Simulation summary

- In2Ga4As5Sb [Cm]: MACE-MPA-0 (machine-learned potential) heat of formation -0.3 eV per atom